Calculated properties

Task: estimate the r2SCAN+U result for BaMg30CoO32 [P4/mmm].
Answer: site moments (Co) 2.48 μB